Within r²SCAN, Y₃IrCu₂Al₃ (P6̄2m, hexagonal) is found to have a DOS near EF (about ±0.4 eV) of 0.775 states/eV per atom.
The neutral point defect v_V (site 3 of 6) in V₆SiC₃ (P2₁/m, monoclinic) (40-atom host supercell) was studied in OFR2, where its DOS near EF (about ±0.4 eV) equals 0.614 states/eV per atom.
Within LDA, rock-salt LuS is found to have a DOS near EF (about ±0.4 eV) of 0.390 states/eV per atom.
Within HSE12s, the neutral point defect Pdᵢ in Y₄Pd₃Cu (Pmm2, orthorhombic) (32-atom host supercell) is found to have a DOS near EF (about ±0.4 eV) of 0.572 states/eV per atom.